Computed values

Calculations on the sodium–gold neutral-atom pair in isolation (lowest-energy state found, with respect to the isolated atoms) with scalar-relativistic Hartree-Fock (remark: not checked against measurements) yield a pair potential V(r) at r = 0.25 Å of 8285.8 eV, a pair potential V(r) at r = 0.3 Å of 5303.8 eV, a pair potential V(r) at r = 0.35 Å of 3569.2 eV, a pair potential V(r) at r = 0.4 Å of 2499.1 eV, a pair potential V(r) at r = 0.45 Å of 1792.6 eV and a pair potential V(r) at r = 0.5 Å of 1305.8 eV. Calculations on an isolated pair of neutral Co and Ge atoms (lowest electronic state found, relative to the separate atoms) with scalar-relativistic PBE0 (remark: not checked against measurements) yield a pair potential V(r) at r = 0.25 Å of 9003.6 eV, a pair potential V(r) at r = 0.3 Å of 5866.1 eV, a pair potential V(r) at r = 0.35 Å of 4007.7 eV, a pair potential V(r) at r = 0.4 Å of 2695.0 eV, a pair potential V(r) at r = 0.45 Å of 1864.4 eV and a pair potential V(r) at r = 0.5 Å of 1332.0 eV. Calculations on the strontium–platinum neutral-atom pair in isolation (lowest-energy state found, with respect to the isolated atoms) with scalar-relativistic r2SCAN (remark: not checked against measurements) yield a pair potential V(r) at r = 0.35 Å of 10039.7 eV, a pair potential V(r) at r = 0.4 Å of 6916.0 eV, a pair potential V(r) at r = 0.45 Å of 4861.7 eV, a pair potential V(r) at r = 0.5 Å of 3445.6 eV, a pair potential V(r) at r = 0.6 Å of 1841.9 eV and a pair potential V(r) at r = 0.7 Å of 1065.8 eV. With scalar-relativistic PBE0, we obtain for the sodium–sulfur neutral-atom pair in isolation (lowest-energy state found, with respect to the isolated atoms) (remark: not checked against measurements) a pair potential V(r) at r = 1.5 Å of 6.002 eV, a pair potential V(r) at r = 1.6 Å of 3.472 eV, a pair potential V(r) at r = 1.8 Å of 0.309 eV, a pair potential V(r) at r = 2 Å of -1.326 eV and a pair potential V(r) at r = 2.2 Å of -2.220 eV. Calculations on the phosphorus–cesium neutral-atom pair in isolation (lowest-energy state found, with respect to the isolated atoms) with scalar-relativistic r2SCAN (remark: not checked against measurements) yield a pair potential V(r) at r = 0.25 Å of 8603.8 eV, a pair potential V(r) at r = 0.3 Å of 5734.2 eV, a pair potential V(r) at r = 0.35 Å of 3900.4 eV, a pair potential V(r) at r = 0.4 Å of 2732.7 eV, a pair potential V(r) at r = 0.45 Å of 1984.7 eV and a pair potential V(r) at r = 0.5 Å of 1489.7 eV. Calculations on the sodium–copper neutral-atom pair in isolation (lowest-energy state found, with respect to the isolated atoms) with scalar-relativistic PBE0 (remark: not checked against measurements) yield a pair potential V(r) at r = 1.6 Å of 2.674 eV, a pair potential V(r) at r = 1.8 Å of 0.476 eV, a pair potential V(r) at r = 2 Å of -0.632 eV and a pair potential V(r) at r = 2.2 Å of -1.176 eV. With scalar-relativistic Hartree-Fock, we obtain for the calcium–rhodium neutral-atom pair in isolation (lowest-energy state found, with respect to the isolated atoms) (remark: not checked against measurements) a pair potential V(r) at r = 1.2 Å of 45.95 eV, a pair potential V(r) at r = 1.3 Å of 29.24 eV, a pair potential V(r) at r = 1.4 Å of 18.61 eV, a pair potential V(r) at r = 1.5 Å of 12.00 eV, a pair potential V(r) at r = 1.6 Å of 7.990 eV and a pair potential V(r) at r = 1.8 Å of 4.082 eV. With scalar-relativistic MP2, we obtain for the helium–iridium neutral-atom pair in isolation (lowest-energy state found, with respect to the isolated atoms) (remark: not checked against measurements; lacks spin-orbit coupling, which matters here; less sure, as one determinant describes the pair poorly) a pair potential V(r) at r = 1.5 Å of 1.545 eV and a pair potential V(r) at r = 2.2 Å of 0.361 eV.